Within r²SCAN on r²SCAN+rVV10 geometries, a Cl atom (bonded to Ta; Cl-Ta 2.25 Å) of intact adsorbed TaCl5 on p(2×2) asymmetric-dimer phase of clean Si₀.₅Ge₀.₅(100) (adsorption density 0.82 nm⁻²) (remark: one random arrangement of the alloy; partly dissociated, with a bond stretched by over 18%) is found to have a Bader charge of Cl (ground state) of -0.47 e.
Si–Ge bond cleavage in SiH₂(GeH₃)-GeH₃ (a cluster model of SiGe) by OH⁻ in aqueous solution (no added explicit water, 1 mol L⁻¹ etchant, associative reaction path) was studied in DLPNO-CCSD(T)/CBS//B3LYP-D4 plus ωB97M-V/SMD solvation (remark: this method missed its lab check; with so few waters the separated reactants lie too high, so the etchant seems too reactive), where its Gibbs energy of the product complex relative to the separated reactants (25 °C) equals -76.8 kJ/mol.
Sn on P's site in Ga3AlP4 (space group P-43m) (an ordered alloy) was studied in r²SCAN with HSE06 band edges (remark: such peaks were too low in GaN; this method missed its lab check on levels), where its emission peak if radiative (electron capture at charge 0) equals 1.25 eV.
The etch step (*N)3Si(NH2) + HF(g) → (*N)2SiF(NH2) + *NH (HF breaking the Si-N back bond) on NH₂/NH-terminated β-Si₃N₄(101̄0) (4.5 NH₂/nm², 4.5 NH/nm²) (1.32 nm² supercell) was studied in transition-state theory on rev-vdW-DF2//r²SCAN+rVV10 (remark: r2SCAN+rVV10 missed its lab check on barriers; a higher saddle may lie on the way), where its log10 of the rate of crossing the barrier in s⁻¹ (from the gas at 1 Torr, per free site, 250 °C) equals -5.2, its log10 of the rate of crossing the barrier in s⁻¹ (from the gas at 1 Torr, per free site, 600 °C) equals -2.0, its log10 of the rate constant of crossing the barrier in s⁻¹ (from the adsorbed state, 25 °C) equals -14.6, its log10 of the rate constant of crossing the barrier in s⁻¹ (from the adsorbed state, 250 °C) equals -2.8 and its log10 of the rate constant of crossing the barrier in s⁻¹ (from the adsorbed state, 600 °C) equals 3.4.
F-saturated Si(111) (one F bonded to each top Si atom) after 3.5 F per nm² has been adsorbed (surface unit cell of 1.15 nm²) was studied in r²SCAN+rVV10 (remark: a rebuilt layer, which a real surface needn't reach), where its mean Bader charge before the modification (surface Si bonded to 1 F of the added atoms) equals 0.88 e, its mean Bader charge after the modification (surface Si bonded to 1 F of the added atoms) equals 1.56 e, its mean length of the intact back bonds to Si before the modification (surface Si bonded to 1 F of the added atoms) equals 2.345 Å and its mean length of the intact back bonds to Si after the modification (surface Si bonded to 1 F of the added atoms) equals 2.380 Å.
Pd at the bcc Mo Σ19 (116)[11̄0] symmetric tilt boundary (solute concentration at the boundary of 1 atom/0.61 nm²) was studied in RPBE (remark: only its sign in r2SCAN was checked against measurements), where its Rice-Wang change in the work of separation per solute atom (negative if embrittling) (solute at its most stable site on either fracture surface) equals -0.85 eV.
Si-site As complexed with O-site S in alpha-quartz silica (space group P3₂21, no. 154) (charge 0, spin 1/2, about C1 symmetry, nucleus: O with 1 Si at 1.62 Å and 1 As at 1.75 Å, 3.03 Å from the atom with the most spin) was studied in DD-PBE0 on HSE06 geometries, where its isotropic ¹⁷O hyperfine coupling a equals -14.0 MHz, its axial ¹⁷O hyperfine coupling b (A∥ = a + 2b) equals -2.23 MHz, its quadrupole coupling eQVzz/h of ¹⁷O equals -7.94 MHz and its net spin on the atom (in its Voronoi cell) equals 0.007 electrons.
Within rev-vdW-DF2, a bilayer of BiTeCl (Cl-Bi-Te from the bottom) on BiTeCl (Te-Bi-Cl from the bottom) sliding from AbC AbC to AbC BcA stacking (atomic planes listed from the bottom, A/B/C for anions and a/b/c for cations) (remark: not checked against measurements) is found to have a lattice constant (fixed at the lone layer's) of 4.250 Å.
Cleavage through a sheet of interstitial H in the (100) plane of Cu (space group Fm-3m) (3.92 H per nm² or 1 per 4 primitive cells of the plane, neutral cell, cut between atomic planes 1.79 Å apart, with H in the crystal before cleaving) was studied in DFT (r2SCAN), where its Bader charge of H equals -0.27 e, its shortest H-Cu distance equals 1.818 Å and its expansion normal to the sheet equals 0.10 Å.
a free-standing (101) film of 6 cation layers cut from anatase (I41/amd) TiO2 (2×1 cell, bare, doped with 2 Gd for Ti and 1 O vacancy per 39 Å² cell, dopants in the second cation layer) was studied in PBEsol on r²SCAN+rVV10 geometries (remark: not checked against measurements), where its solution energy (taking up bixbyite Gd2O3 and giving off rutile TiO2) equals 0.757 eV per Gd and its change on doping in the vacuum-level step (face near the dopants minus far face) equals -0.47 eV.
the reaction HCN* → CN* + H* on Ir(111) precovered with 6.8 CN per nm² (1.03 nm² cell) was studied in harmonic transition-state theory on RPBE//rev-vdW-DF2 (remark: the barrier may be too high, as the path starts above the reactants' lowest state; the layer rearranges into a higher form than its reference, and a lower one may exist; the search may have missed a lower arrangement of the layer), where its log10 of the forward rate constant in s⁻¹ (200 °C) equals -3.5, its log10 of the forward rate constant in s⁻¹ (300 °C) equals -0.5, its log10 of the forward rate constant in s⁻¹ (400 °C) equals 1.6 and its log10 of the reaction probability per collision from the gas (300 °C, if the layer doesn't block it) equals -10.6.
Within DFT (r2SCAN), Mg at the Σ13 (510) symmetric tilt grain boundary about [001] in fcc Al (solute concentration at the boundary of 1 atom/1.22 nm²) (remark: this method missed its lab check) is found to have a segregation energy from a substitutional site in bulk Al (negative if bound) (most stable site) of -0.62 eV.
Within rev-vdW-DF2//r²SCAN+rVV10, the fluorinated anatase TiO₂ (001) surface bearing 4.7 terminal F/nm², after 0.8 O/nm² were each substituted by 2 F (surface unit cell of 1.28 nm²) (remark: a rebuilt layer, which a real surface needn't reach) is found to have a shift of the vacuum level from the unmodified surface (against the potential deep in the slab) of 0.07 eV.
Within r²SCAN+rVV10, an S atom (bonded to 2 H, and to Ga of the surface) of intact adsorbed H2S on In₀.₅Ga₀.₅As(110) (clean surface) (adsorption density 0.69 nm⁻²) (remark: the alloy is an ordered stand-in) is found to have a shortest bond length S-H of 1.36 Å, a longest bond length S-H of 1.38 Å, a bond length S-Ga (to the surface) of 2.53 Å and a height above the adsorbate-free surface's top heavy atom of 1.4 Å.
Within DFT (r2SCAN), Al-site Zn complexed with a N vacancy in wurtzite aluminum nitride (spin-polarized, total moment 1 μB at charge state -1 and 0 μB at charge state -2) (remark: a lower electronic state was found; one charge would lose its carrier to a band; such values missed their lab check) is found to have a relaxation energy (charge -1, from the geometry of charge -2) of 0.79 eV, a Huang Rhys factor (charge -1, from the geometry of charge -2) of 16, an effective phonon energy (charge -1, along the -1/-2 configuration coordinate) of 41 meV, a relaxation energy (charge -2, from the geometry of charge -1) of 0.74 eV, a Huang Rhys factor (charge -2, from the geometry of charge -1) of 15 and an effective phonon energy (charge -2, along the -1/-2 configuration coordinate) of 42 meV.
Sr on Hf's site next to Sr on Hf's site in HfZrO4 (space group Pc) (polar orthorhombic phase, Hf and Zr in alternate (001) planes, charge -2, atom: Sr with 8 O at 2.34 to 3.07 Å, part of the defect) was studied in r²SCAN ΔSCF (remark: such values missed their lab check, which had only other elements), where its core-level Sr 3d binding-energy shift (relative to Sr on Hf's site at charge -2) equals 1.05 eV, its initial-state part of the Sr 3d shift (relative to Sr on Hf's site at charge -2) equals 1.04 eV and its final-state (screening) part of the Sr 3d shift (relative to Sr on Hf's site at charge -2) equals 0.01 eV.
Within HSE06 on r²SCAN+rVV10 geometries, Be/Si co-substituted AlN in the layered hexagonal phase, kept flat, with cation-site fractions of 25% and 25%, respectively (zero external stress, random alloy modelled by one Al₂₄Be₁₂Si₁₂N₄₈ SQS) (remark: not checked against measurements) is found to have an energy relative to the wurtzite phase of 361.1 meV per formula unit.
Within HSE06 ΔSCF on r²SCAN geometries, a Zn atom (with a share of the trapped electrons; neighbours O at 1.89, 1.93 and 2.18 Å; nearest metal Ga at 2.40 Å; 4.86 Å from the defect) at interstitial H (charge -1; as a hydroxyl; nearest metals Zn at 2.4 Å, Ga at 2.4 Å, Zn at 2.4 Å, Zn at 2.6 Å and Ga at 3.2 Å) in amorphous gallium zinc oxide with an atomic Ga:Zn ratio of 1:1 (remark: not checked against measurements; a learned potential made the glass; metals trap two of the electrons; includes a lasting rearrangement of the glass; without the cell's charged background, about 0.2 eV higher per unit of positive charge) is found to have a core-level Zn 2p binding-energy shift (relative to its element's mean in the defect-free film) of -0.51 eV.
Interstitial B in Ti2N (space group P42/mnm) (most stable site, B taken from α-rhombohedral B) was studied in r²SCAN+rVV10 on rescaled r²SCAN geometries (remark: not checked against measurements), where its solution energy (without zero-point energy) equals 0.55 eV.
Within r²SCAN on HSE06 geometries, Zn-site Na complexed with Zn-site Na in wurtzite zinc oxide (space group P6₃mc, no. 186) (charge -1, spin 1/2, about Cs symmetry, nucleus: Na with 4 O at 2.15 to 2.25 Å, part of the defect, 2.25 Å from the atom with the most spin) (remark: the isotropic part lacks core polarization) is found to have an isotropic ²³Na hyperfine coupling a of -7.78 MHz and an axial ²³Na hyperfine coupling b (A∥ = a + 2b) of 2.99 MHz.
Within r²SCAN molecular dynamics, one impact of a neutral 5 eV Cl atom on free h-BN monolayer in vacuum (incident along the normal, aimed at a point 0.1 Å from the highest B atom, on a line that passes 0.10 Å from B at the top and 1.38 Å from N at the top, slab at 0 K) (remark: an atom too slow to escape was removed all the same; one trajectory, not a mean) is found to have a kinetic energy of the atoms that stay (at the run's end, after 210 fs) of 2.72 eV, a gain in potential energy (at the run's end, after 210 fs) of 1.77 eV and an energy carried off by the damping that stands for the surrounding solid (at the run's end, after 210 fs) of 0.30 eV.
Within ωB97M-V//ωB97X-D3(BJ), the formation of Ir(N(CH₃)₂)F₅ and Al(N(CH₃)₂)2F from IrF₆ and Al(N(CH₃)₂)3 via gas-phase ligand exchange (remark: not checked against measurements; spin-contaminated; strong spin-orbit coupling is left out) is found to have a reaction enthalpy at 298 K of -294.5 kJ/mol, a Gibbs energy of reaction at 100 °C and 1 bar of -307.9 kJ/mol, a Gibbs energy of reaction at 200 °C and 1 bar of -311.5 kJ/mol, a Gibbs energy of reaction at 300 °C and 1 bar of -315.2 kJ/mol and a Gibbs energy of reaction at 400 °C and 1 bar of -318.9 kJ/mol.
A Zn atom (neighbours O at 1.91, 1.96 and 2.13 Å; H at 1.79 Å; nearest metal Zn at 2.67 Å; 1.79 Å from the defect) at an O vacancy holding one H (charge -1; as H on metal; the missing O was bonded to 1 In and 3 Zn; nearest metals Zn at 1.8 Å, Zn at 2.0 Å, Zn at 2.2 Å, In at 2.7 Å and Zn at 3.0 Å) in amorphous indium zinc oxide with an atomic In:Zn ratio of 1:5 was studied in r²SCAN ΔSCF (remark: not checked against measurements; a learned potential made the glass; it may ionize in a larger cell; metals trap two of the electrons, and in HSE06 such forms are almost never as stable as charge +1; includes a lasting rearrangement of the glass; without the cell's charged background, about 0.2 eV higher per unit of positive charge), where its core-level Zn 2p binding-energy shift (relative to its element's mean in the defect-free film) equals 0.52 eV.
Within HSE06 on r²SCAN geometries, an O atom (bonded to 1 In and 3 Zn; 3.10 Å from the defect) at interstitial H (charge -1; as a hydroxyl; nearest metals In at 2.6 Å, In at 2.6 Å, Zn at 2.8 Å, In at 2.9 Å and Zn at 3.1 Å) in amorphous 2:1:2 indium-gallium-zinc oxide (remark: such values missed their lab check; a learned potential made the glass; it may ionize in a larger cell; metals trap two of the electrons, and in HSE06 such forms are almost never as stable as charge +1) is found to have a quadrupole coupling C_Q of ¹⁷O of 4.29 MHz.